RPBE gives an isolated sheet of Bi2Sb4Se6Te3 an E_vac − E_CBM of 4.86 eV.
PBE+D3(BJ) predicts that a sheet of Sb2SeTe2 (remark: doubtful) has an E_vac − E_CBM of 4.05 eV.
DFT-PBEsol predicts that an isolated sheet of BiSbTe3 has an E_vac − E_CBM of 4.56 eV.
HSE06@PBE predicts that an isolated sheet of ordered Hf0.5Zr0.5Se2 has an E_vac − E_CBM of 4.66 eV.